Calculated properties

crystal & space group & theory & result \\
\hline
monoclinic Mo$_{3}$ThK$_{2}$O$_{12}$ & #15 & r2SCAN+SOC & valence-band spin splitting 0.00 meV; valence-band spin-splitting strength α$_{v}$ 0.00 eV Å; magnitude of the conduction-band spin splitting 0.00 meV; spin-splitting coefficient α$_{CB}$ 0.00 eV Å \\
rhombohedral zinc tin trioxide & #167 & r2SCAN+SOC & valence-band spin splitting 0.00 meV; valence-band spin-splitting strength α$_{v}$ 0.00 eV Å; magnitude of the conduction-band spin splitting 0.00 meV; spin-splitting coefficient α$_{CB}$ 0.00 eV Å \\
trigonal SrSnAs$_{2}$O$_{8}$ & #147 & r2SCAN+SOC & valence-band spin splitting 0.00 meV; valence-band spin-splitting strength α$_{v}$ 0.00 eV Å; magnitude of the conduction-band spin splitting 0.00 meV; spin-splitting coefficient α$_{CB}$ 0.00 eV Å \\
pyrite-type MgSe2 & Pa-3 & r2SCAN+SOC & valence-band spin splitting 0.00 meV; valence-band spin-splitting strength α$_{v}$ 0.00 eV Å; magnitude of the conduction-band spin splitting 0.00 meV; spin-splitting coefficient α$_{CB}$ 0.00 eV Å \\
hexagonal lutetium scandium oxide & #194 & r2SCAN+SOC & valence-band spin splitting 0.00 meV; valence-band spin-splitting strength α$_{v}$ 0.00 eV Å; magnitude of the conduction-band spin splitting 0.00 meV; spin-splitting coefficient α$_{CB}$ 0.00 eV Å \\
(NH4)4(CO3)(HCO3)2·H2O & Fmm2 & r2SCAN+SOC & valence-band spin splitting 0.00 meV; magnitude of the conduction-band spin splitting 0.00 meV \\
monoclinic InCs$_{3}$O$_{3}$ & #12 & r2SCAN+SOC & valence-band spin splitting 0.00 meV; valence-band spin-splitting strength α$_{v}$ 0.00 eV Å; magnitude of the conduction-band spin splitting 0.00 meV; spin-splitting coefficient α$_{CB}$ 0.00 eV Å \\
C24H8O6 & P21/c & r2SCAN+SOC & valence-band spin splitting 0.00 meV; valence-band spin-splitting strength α$_{v}$ 0.00 eV Å; magnitude of the conduction-band spin splitting 0.00 meV; spin-splitting coefficient α$_{CB}$ 0.00 eV Å \\
monoclinic Hg$_{3}$K$_{2}$Si$_{2}$S$_{8}$ & #5 & r2SCAN+SOC & valence-band spin splitting 9 meV; valence-band spin-splitting strength α$_{v}$ 0.15 eV Å; magnitude of the conduction-band spin splitting 0.00 meV; spin-splitting coefficient α$_{CB}$ 0.07 eV Å \\
KNbSi2O7 & P4bm & r2SCAN+SOC & valence-band spin splitting 0.00 meV; magnitude of the conduction-band spin splitting 0.00 meV \\
cubic YTlFr$_{2}$Cl$_{6}$ & #225 & r2SCAN+SOC & valence-band spin splitting 0.00 meV; valence-band spin-splitting strength α$_{v}$ 0.00 eV Å; magnitude of the conduction-band spin splitting 0.00 meV; spin-splitting coefficient α$_{CB}$ 0.00 eV Å \\
HgZnS2 & Cm & r2SCAN+SOC & valence-band spin splitting 7 meV; valence-band spin-splitting strength α$_{v}$ 0.23 eV Å; magnitude of the conduction-band spin splitting 0.00 meV \\
monoclinic CsSO$_{3}$Cl & #14 & r2SCAN+SOC & valence-band spin splitting 0.00 meV; valence-band spin-splitting strength α$_{v}$ 0.00 eV Å; magnitude of the conduction-band spin splitting 0.00 meV; spin-splitting coefficient α$_{CB}$ 0.00 eV Å \\
cubic CuTl$_{2}$AsCl$_{6}$ & #225 & r2SCAN+SOC & valence-band spin splitting 0.00 meV; valence-band spin-splitting strength α$_{v}$ 0.00 eV Å; magnitude of the conduction-band spin splitting 0.00 meV; spin-splitting coefficient α$_{CB}$ 0.00 eV Å \\
C10H22MgO2 & C2/c & r2SCAN+SOC & valence-band spin splitting 0.00 meV; valence-band spin-splitting strength α$_{v}$ 0.00 eV Å; magnitude of the conduction-band spin splitting 0.00 meV; spin-splitting coefficient α$_{CB}$ 0.00 eV Å \\
monoclinic AuYS$_{2}$ & #15 & r2SCAN+SOC & valence-band spin splitting 0.00 meV; valence-band spin-splitting strength α$_{v}$ 0.00 eV Å; magnitude of the conduction-band spin splitting 0.00 meV; spin-splitting coefficient α$_{CB}$ 0.00 eV Å \\
K4Mg2SnGe & Amm2 & r2SCAN+SOC & valence-band spin splitting 0.00 meV; valence-band spin-splitting strength α$_{v}$ 0.11 eV Å; magnitude of the conduction-band spin splitting 0.00 meV; spin-splitting coefficient α$_{CB}$ 0.37 eV Å \\
C8H14ClGaN6S2 & P-1 & r2SCAN+SOC & valence-band spin splitting 0.00 meV; valence-band spin-splitting strength α$_{v}$ 0.00 eV Å; magnitude of the conduction-band spin splitting 0.00 meV; spin-splitting coefficient α$_{CB}$ 0.00 eV Å \\
triclinic C$_{10}$H$_{11}$NO$_{4}$ & #2 & r2SCAN+SOC & valence-band spin splitting 0.00 meV; valence-band spin-splitting strength α$_{v}$ 0.00 eV Å; magnitude of the conduction-band spin splitting 0.00 meV; spin-splitting coefficient α$_{CB}$ 0.00 eV Å \\
monoclinic ZnSrTeO$_{5}$ & #15 & r2SCAN+SOC & valence-band spin splitting 0.00 meV; valence-band spin-splitting strength α$_{v}$ 0.00 eV Å; magnitude of the conduction-band spin splitting 0.00 meV; spin-splitting coefficient α$_{CB}$ 0.00 eV Å \\
trigonal InLi$_{4}$Br$_{5}$ & #156 & r2SCAN+SOC & valence-band spin splitting 99 meV; magnitude of the conduction-band spin splitting 5 meV; spin-splitting coefficient α$_{CB}$ 0.12 eV Å \\
monoclinic ScYLa$_{2}$S$_{6}$ & #14 & r2SCAN+SOC & valence-band spin splitting 0.00 meV; valence-band spin-splitting strength α$_{v}$ 0.00 eV Å; magnitude of the conduction-band spin splitting 0.00 meV; spin-splitting coefficient α$_{CB}$ 0.00 eV Å \\
orthorhombic LiSi$_{2}$N$_{3}$ & #36 & r2SCAN+SOC & valence-band spin splitting 1 meV; magnitude of the conduction-band spin splitting 0.00 meV \\
monoclinic ZrHg$_{3}$Se$_{2}$Br$_{6}$ & #14 & r2SCAN+SOC & valence-band spin splitting 0.00 meV; valence-band spin-splitting strength α$_{v}$ 0.00 eV Å; magnitude of the conduction-band spin splitting 0.00 meV; spin-splitting coefficient α$_{CB}$ 0.00 eV Å \\
C9H14AgN3O5 & P-1, no. 2 & r2SCAN+SOC & valence-band spin splitting 0.00 meV; valence-band spin-splitting strength α$_{v}$ 0.00 eV Å; magnitude of the conduction-band spin splitting 0.00 meV; spin-splitting coefficient α$_{CB}$ 0.00 eV Å \\
monoclinic C$_{16}$H$_{20}$O & #4 & r2SCAN+SOC & valence-band spin splitting 0.00 meV; magnitude of the conduction-band spin splitting 0.00 meV \\
monoclinic (H$_{3}$O)$_{2}$C$_{2}$O$_{2}$N$_{8}$ & #12 & r2SCAN+SOC & valence-band spin splitting 0.00 meV; valence-band spin-splitting strength α$_{v}$ 0.00 eV Å; magnitude of the conduction-band spin splitting 0.00 meV; spin-splitting coefficient α$_{CB}$ 0.00 eV Å \\
monoclinic Sn$_{3}$Te$_{2}$Cl$_{2}$ & #12 & r2SCAN+SOC & valence-band spin splitting 0.00 meV; valence-band spin-splitting strength α$_{v}$ 0.00 eV Å; magnitude of the conduction-band spin splitting 0.00 meV; spin-splitting coefficient α$_{CB}$ 0.00 eV Å \\
tetragonal In$_{2}$AuAgS$_{4}$ & #121 & r2SCAN+SOC & valence-band spin splitting 2 meV; valence-band spin-splitting strength α$_{v}$ 0.28 eV Å; magnitude of the conduction-band spin splitting 21 meV; spin-splitting coefficient α$_{CB}$ 1.5 eV Å \\
orthorhombic KCs$_{3}$Cl$_{4}$ & #65 & r2SCAN+SOC & valence-band spin splitting 0.00 meV; valence-band spin-splitting strength α$_{v}$ 0.00 eV Å; magnitude of the conduction-band spin splitting 0.00 meV; spin-splitting coefficient α$_{CB}$ 0.00 eV Å \\
orthorhombic Sr$_{5}$Si$_{2}$P$_{6}$ & #55 & r2SCAN+SOC & valence-band spin splitting 0.00 meV; valence-band spin-splitting strength α$_{v}$ 0.00 eV Å; magnitude of the conduction-band spin splitting 0.00 meV; spin-splitting coefficient α$_{CB}$ 0.00 eV Å \\
Cs6H2ClF3 & C2/m & r2SCAN+SOC & valence-band spin splitting 0.00 meV; valence-band spin-splitting strength α$_{v}$ 0.00 eV Å; magnitude of the conduction-band spin splitting 0.00 meV; spin-splitting coefficient α$_{CB}$ 0.00 eV Å \\